BLYP gives CdS<sub>3</sub>Zn<sub>2</sub>(11-20) (R3m, No. 160) (slab thickness = 5.8 Å) a calculated E<sub>g</sub> of 2.51 eV.
HSE06 hybrid DFT predicts that SrPt4Ga2 (P42/mnm) has a calculated E<sub>g</sub> of 0.00 eV.